DFT results

CsBH4, (001)-oriented slab, ≈14-Å-thick layer, indices in the ordered crystal's lattice basis; HSE06; valence band maximum below the vacuum level: 7.30 eV